Within r2SCAN ΔSCF, the O_{N}–H_{i} pair in gallium nitride (charge 0, atom: Ga with 1 O at 1.92 Å and 3 N at 1.92 to 1.94 Å, 1.9 Å from the defect) (remark: such values missed their lab check, which had only other elements) is found to have a core-level Ga 2p binding-energy shift (relative to the perfect crystal) of 0.32 eV, an initial-state part of the Ga 2p shift (relative to the perfect crystal) of 0.25 eV and a final-state (screening) part of the Ga 2p shift (relative to the perfect crystal) of 0.07 eV.
a periodic stack of TiO2 and ZrO2 (110) layers sharing one rutile lattice (1 and 1 cation planes in turn, stress-free, space group Pc, the ideal rutile cell's axes a ≤ b) was studied in LDA (remark: the same calculation in PBEsol on the r2SCAN+rVV10 structure missed its lab check), where its optical permittivity along a equals 5.66, its optical permittivity along b equals 5.66 and its optical permittivity along c equals 6.50.